Simulation summary

Compound & System & Method & Remark & Maxwellian-averaged ionization rate coefficient at an electron temperature of 2 eV [m³/s] & Maxwellian-averaged ionization rate coefficient at an electron temperature of 3 eV [m³/s] & Maxwellian-averaged ionization rate coefficient at an electron temperature of 5 eV [m³/s] & Maxwellian-averaged ionization rate coefficient at an electron temperature of 10 eV [m³/s] \\
\hline
gaseous TeH(NEt2) & name: (diethylamido)hydridotellurium & binary-encounter-Bethe (BEB) theory on G0W0 levels//ωB97X-D3(BJ) & not checked against measurements & 1e-15 & 6.4e-15 & 3.5e-14 & 1.6e-13 \\